First-principles data

According to PBEsol, SrVNO2 in Ima2 (remark: doubtful) has a mean electronic relative permittivity of 7.407 and a long-wavelength refractive index (mean over directions) of 2.722.

According to PET-MAD-S 1.6 (machine-learned potential), tetragonal TaRh2Ga in P4/mmm has an elastic constant C44 of 103.2 GPa, a Poisson's ratio (Hill average) of 0.306, a longitudinal speed of sound in a polycrystal of 5.027 km/s, a transverse speed of sound in a polycrystal of 2.660 km/s and an elastic Debye temperature of 362.3 K.

At the PBEsol level, chalcopyrite CuInSe2 in I-42d shows a lowest optical phonon at the zone centre (negative if imaginary) of 56.34 cm⁻¹.

At the PBEsol level, tetragonal TaRh4Al5 in P4/mmm shows a lowest optical phonon at the zone centre (negative if imaginary) of 71.54 cm⁻¹, a resistivity from phonons at 300 K (in the basal plane) of 12.06 μΩ cm, a resistivity from phonons at 300 K (along c) of 17.65 μΩ cm, an electron-phonon coupling constant λ of 0.194 and an electrons' mean free path at 300 K of 19.75 nm.

At the PET-OMat-S (machine-learned potential) level, Hf6CuAg5 in Cmm2 shows a volume of 19.2 Å³/atom.

At the PBEsol level, Sr4Br3Cl5 in Pm (+5.4% shear strain between [100] and [010]) shows a computed smallest direct gap of 4.898 eV.

At the r2SCAN level, anti-NiAs-type NbN (P = 2.5 GPa) (remark: without LO-TO splitting) shows a highest zone-center phonon of 672 cm-1.

According to r2SCAN, Zn3AsI3 in Pm (remark: without LO-TO splitting) has a highest zone-center phonon of 282 cm-1.

According to r2SCAN+SOC, trigonal CsGeSbI6 in P312 has a computed smallest direct gap of 2.372 eV.

According to PBEsol, cubic Ti3W5 in Im-3m has a volume of 15.5 Å³/atom.

According to vdW-DF-cx, tetragonal LaCuBi2 in P4/nmm (remark: doubtful) has a density of states within about 0.2 eV of the Fermi level of 0.369 states/eV per atom.

According to WC+SOC, cubic LiTiRhGe in F-43m (in the LiHfRhGe lattice) has a computed smallest direct gap of 1.460 eV.